First-principles data

Ti-on-Si substitution at the tetragonal-MoSi2(110)/3C-SiC(111) coincidence interface, Si-terminated on the SiC side, one solute atom per 0.71 nm², matched at 4:9 surface cells, rotated by 0.1°, SiC strained by -2% and -2.3%
functional: r2SCAN
remark: this method missed its lab check; an idealized interface, with no sites tried inside the SiC
Rice-Wang embrittlement energy per solute atom, signed negative for embrittlers and positive for cohesion enhancers, solute ending up on the MoSi2 fracture surface: 0.64 eV
ΔW_sep/A, solute on the MoSi2 fracture surface: 0.14 J/m^2

Ta substituting for Si at the coincidence interface of tetragonal MoSi2(110) with Ti-terminated TiN(111), one solute atom per 0.71 nm², matched at 4:9 surface cells, rotated by 0.1°, TiN strained by 0.9% and 0.6%
functional: PBEsol
remark: the same calculation in r2SCAN missed its lab check; an idealized interface, with no sites tried inside the TiN; the conductor would break within itself first
Rice-Wang embrittlement energy per solute atom, signed negative for embrittlers and positive for cohesion enhancers, solute ending up on the MoSi2 fracture surface: -0.87 eV

In-doped Σ11 (332)[1-10] symmetric tilt grain boundary in fcc Cu, one solute atom per 1.20 nm²
functional: RPBE
remark: only its sign in r2SCAN was checked against measurements
change in ideal work of separation per segregant atom, Rice-Wang thermodynamic model, segregant remaining at its as-fractured site (negative if embrittling): -0.42 eV

Zn at the Σ9 (114)[1-10] symmetric tilt grain boundary in fcc Rh, one solute atom per 1.23 nm²
functional: r2SCAN
remark: only its sign was checked against measurements; the host has moments that may be an artifact; the fracture surfaces are metastable
effect of solute on work of separation, per solute atom, Rice-Wang (positive = cohesion-enhancing, negative = embrittling), ground-state solute site on either fracture surface: -0.54 eV
work of separation with solute minus that without, per area (solute at the most stable site of either fracture surface): -0.07 J/m^2

Cr at the symmetric [1-100] tilt grain boundary with (11-24) boundary plane in hcp Ru, one solute atom per 0.65 nm²
functional: PBEsol
remark: only its sign in r2SCAN was checked against measurements
effect of solute on work of separation, per solute atom, Rice-Wang (positive = cohesion-enhancing, negative = embrittling), ground-state solute site on either fracture surface: 0.26 eV

F at the Ru(0001)/TiN(111) coincidence interface with N-terminated TiN, one solute atom per 1.01 nm², matched at 16:13 surface cells, rotated by 13.9°, TiN strained by 0.3% and 0.3%
functional: RPBE
remark: the same calculation in r2SCAN missed its lab check; an idealized interface, with no sites tried inside the TiN
Rice-Wang embrittlement energy per solute atom, signed negative for embrittlers and positive for cohesion enhancers, solute ending up on the TiN fracture surface: -3.63 eV

Al substituting for Si at the (101) twin boundary in C54 TiSi2, one solute atom per 0.80 nm², with a the shortest axis and c the longest
functional: RPBE
remark: not checked against measurements
effect of solute on work of separation, per solute atom, Rice-Wang (positive = cohesion-enhancing, negative = embrittling), ground-state solute site on either fracture surface: -0.21 eV

bcc Mo symmetric tilt Σ9 (114)/[1-10] GB with Cr solute, one solute atom per 0.84 nm²
functional: PBEsol
remark: only its sign in r2SCAN was checked against measurements
effect of solute on work of separation, per solute atom, Rice-Wang (positive = cohesion-enhancing, negative = embrittling), ground-state solute site on either fracture surface: 0.74 eV